Calculated properties

ordered La<sub>2</sub>Ge<sub>0.5</sub>Si<sub>0.5</sub> in C2/c, No. 15
functional: r²SCAN
average volume of lanthanum atoms by Bader partitioning: 29.3 Å^3
average volume of germanium atoms by Bader partitioning: 30.0 Å^3
average volume of silicon atoms by Bader partitioning: 34.2 Å^3

GdNiP in P63/mmc
functional: r²SCAN
average volume of gadolinium atoms by Bader partitioning: 16.6 Å^3
average volume of nickel atoms by Bader partitioning: 14.9 Å^3
average volume of phosphorus atoms by Bader partitioning: 20.3 Å^3

ScCoIn in Cmcm, No. 63
functional: r²SCAN
average volume of scandium atoms by Bader partitioning: 12.0 Å^3
average volume of cobalt atoms by Bader partitioning: 17.3 Å^3
average volume of indium atoms by Bader partitioning: 24.6 Å^3

La<sub>2</sub>CdIn in Fm-3m, No. 225
functional: r²SCAN
average volume of lanthanum atoms by Bader partitioning: 26.8 Å^3
average volume of cadmium atoms by Bader partitioning: 32.2 Å^3
average volume of indium atoms by Bader partitioning: 37.6 Å^3

Hf<sub>2</sub>FeCoPt<sub>2</sub>Al<sub>2</sub> in P-4m2, No. 115
functional: r²SCAN
average volume of hafnium atoms by Bader partitioning: 12.4 Å^3
average volume of iron atoms by Bader partitioning: 15.2 Å^3
average volume of cobalt atoms by Bader partitioning: 15.3 Å^3
average volume of platinum atoms by Bader partitioning: 25.9 Å^3
average volume of aluminum atoms by Bader partitioning: 7.7 Å^3

Ca<sub>3</sub>Pd<sub>2</sub>Zn<sub>7</sub> in R-3m, No. 166
functional: r²SCAN
average volume of calcium atoms by Bader partitioning: 14.4 Å^3
average volume of palladium atoms by Bader partitioning: 20.8 Å^3
average volume of zinc atoms by Bader partitioning: 19.4 Å^3

Cu<sub>7</sub>Ag in C2/m, No. 12
functional: r²SCAN
average volume of copper atoms by Bader partitioning: 11.8 Å^3
average volume of silver atoms by Bader partitioning: 15.2 Å^3

CoMn<sub>5</sub>(PO<sub>4</sub>)<sub>6</sub> in P1, No. 1
functional: r2SCAN+U
average volume of cobalt atoms by Bader partitioning: 7.5 Å^3
average volume of manganese atoms by Bader partitioning: 8.7 Å^3
average volume of phosphorus atoms by Bader partitioning: 2.8 Å^3
average volume of oxygen atoms by Bader partitioning: 14.9 Å^3

Hf<sub>2</sub>MnFe in P4/mmm, No. 123
functional: r²SCAN
average volume of hafnium atoms by Bader partitioning: 15.6 Å^3
average volume of manganese atoms by Bader partitioning: 18.0 Å^3
average volume of iron atoms by Bader partitioning: 18.4 Å^3

CaSbS<sub>2</sub>F in P4/nmm, No. 129
functional: r2SCAN+rVV10
average volume of calcium atoms by Bader partitioning: 12.3 Å^3
average volume of antimony atoms by Bader partitioning: 21.0 Å^3
average volume of sulfur atoms by Bader partitioning: 27.6 Å^3
average volume of fluorine atoms by Bader partitioning: 12.5 Å^3

CoS6F2 in P-1
functional: r2SCAN+rVV10
average volume of cobalt atoms by Bader partitioning: 11.5 Å^3
average volume of sulfur atoms by Bader partitioning: 20.3 Å^3
average volume of fluorine atoms by Bader partitioning: 14.0 Å^3

HoPSe<sub>4</sub> in P-1, No. 2
functional: r2SCAN+rVV10
average volume of holmium atoms by Bader partitioning: 16.2 Å^3
average volume of phosphorus atoms by Bader partitioning: 14.5 Å^3
average volume of selenium atoms by Bader partitioning: 32.3 Å^3